Within DFT (r2SCAN), a Si vacancy with added 3 H near the interface of Si3N4 on Si(001) (3.8 Å from interface 1 on the Si side) (remark: one site in one model; the defect moves or rebonds away from this site; includes a wider rearrangement of the stack; the carrier is trapped on other atoms nearby; not checked against measurements) is found to have a binding energy (positive if bound) relative to 3 separate atoms of interstitial H 8.5 Å into the Si (Fermi level at the VBM of Si) of 4.93 eV.